We ran LDA on AlLiO$_{6}$Pb$_{2}$ [#146] and found that its theoretical bandgap is 0.95 eV.
When Mg2Si [Fm-3m] (+3% biaxial strain in the (110) plane) is calculated with HLE17, the theoretical bandgap is 0.57 eV. When unstrained Mg2Si (cubic, Fm-3m) is measured, the band gap is 0.77 eV.
When Al2NP [Pmn21] is calculated with TASK, the theoretical bandgap is 1.25 eV.
We ran HSE06 on Cu3Au-type Pt$_{3}$Zr (-1.5% biaxial strain in the (001) plane) and found that its theoretical bandgap is 0.00 eV.
We ran AM05 on ZnZr [#164] and found that its theoretical bandgap is 0.00 eV.
We ran r2SCAN+rVV10 on PbPt$_{3}$Sn$_{2}$ [#155] and found that its theoretical bandgap is 0.00 eV.
We ran DD-r2SCANH on CsKNaSb [P-3m1] (-4.5% uniaxial strain along [11-20], other dimensions held) and found that its theoretical bandgap is 1.43 eV.
We ran SCAN on CdPb$_{2}$S$_{3}$ [#71] (+1.6% biaxial strain in the (001) plane, other dimensions held) and found that its theoretical bandgap is 0.86 eV.